| Crystal | Symmetry | Functional | Remark | Static permittivity |
|---|---|---|---|---|
| Cs1 K1 Pt3 Se4 | Fmm2, #42 | DFT-PBEsol | doubtful | 12.2 |